First-principles data

[r2SCAN+rVV10] Au2SnBi (Pmmn): width of the hyperbolic region = 0.00 eV, mean ε2 over 800–2500 nm (interband only, no Drude term) = 49
[r²SCAN] AgGaSn (Imm2): width of the hyperbolic region = 0.00 eV, mean ε2 over 800–2500 nm (interband only, no Drude term) = 53
[r²SCAN] CuDyGe (P6₃mc): width of the hyperbolic region = 0.07 eV, mean ε2 over 800–2500 nm (interband only, no Drude term) = 18
[r²SCAN] SrMg5Au3 (Cmcm): width of the hyperbolic region = 0.00 eV, mean ε2 over 800–2500 nm (interband only, no Drude term) = 40
[r²SCAN] Ca₂Cu₃Ge₄Rh (P-4m2): width of the hyperbolic region = 0.00 eV, mean ε2 over 800–2500 nm (interband only, no Drude term) = 36
[r²SCAN] AlCu₄LaSc₂ (R-3m): width of the hyperbolic region = 0.00 eV, mean ε2 over 800–2500 nm (interband only, no Drude term) = 45
[r²SCAN] HfCu7Al5 (Imm2): width of the hyperbolic region = 0.00 eV, mean ε2 over 800–2500 nm (interband only, no Drude term) = 43
[r²SCAN] HfZn₂Zr₆ (P-1): width of the hyperbolic region = 0.00 eV, mean ε2 over 800–2500 nm (interband only, no Drude term) = 58
[r²SCAN] NbS₂Sn (P6₃/mmc): width of the hyperbolic region = 0.66 eV, mean ε2 over 800–2500 nm (interband only, no Drude term) = 10
[r²SCAN] InNi₂Tb₂ (Cmmm): width of the hyperbolic region = 0.00 eV, mean ε2 over 800–2500 nm (interband only, no Drude term) = 35
[r²SCAN] MgAg3Zn2 (P4/mmm): width of the hyperbolic region = 0.00 eV, mean ε2 over 800–2500 nm (interband only, no Drude term) = 18
[r²SCAN] Ag₃Pd₂Sr₃ (Cmcm): width of the hyperbolic region = 0.00 eV, mean ε2 over 800–2500 nm (interband only, no Drude term) = 28
[r²SCAN] La3CuAg2In3 (P-62m): width of the hyperbolic region = 0.00 eV, mean ε2 over 800–2500 nm (interband only, no Drude term) = 39
[r²SCAN] Ge₄Mg₃Pt₄ (Immm): width of the hyperbolic region = 0.00 eV, mean ε2 over 800–2500 nm (interband only, no Drude term) = 35
[r²SCAN] In₃SrZn (I4mm): width of the hyperbolic region = 0.17 eV, mean ε2 over 800–2500 nm (interband only, no Drude term) = 24
[r²SCAN] C₃NSe₄Y₈ (R-3m): width of the hyperbolic region = 0.05 eV, mean ε2 over 800–2500 nm (interband only, no Drude term) = 0.28
[r²SCAN] PdRh₂Sn (I4/mmm): width of the hyperbolic region = 0.00 eV, mean ε2 over 800–2500 nm (interband only, no Drude term) = 38
[r²SCAN] AsGeN₂V₄ (P-6m2): width of the hyperbolic region = 0.00 eV, mean ε2 over 800–2500 nm (interband only, no Drude term) = 42
[r²SCAN] Mg6Au5Ge (Cmmm): width of the hyperbolic region = 0.00 eV, mean ε2 over 800–2500 nm (interband only, no Drude term) = 62
[r²SCAN] In₂NiY (Cmcm): width of the hyperbolic region = 0.00 eV, mean ε2 over 800–2500 nm (interband only, no Drude term) = 28
[r²SCAN] Ir₃Sc (I4/mmm): width of the hyperbolic region = 0.00 eV, mean ε2 over 800–2500 nm (interband only, no Drude term) = 59
[r2SCAN+rVV10] BaBiRhSb (Cmcm): width of the hyperbolic region = 0.00 eV, mean ε2 over 800–2500 nm (interband only, no Drude term) = 28
[r²SCAN] Y2CuAu3 (P4mm): width of the hyperbolic region = 0.00 eV, mean ε2 over 800–2500 nm (interband only, no Drude term) = 13
[r²SCAN] Ca₃Ga₇Ir₄ (C2/m): width of the hyperbolic region = 0.00 eV, mean ε2 over 800–2500 nm (interband only, no Drude term) = 43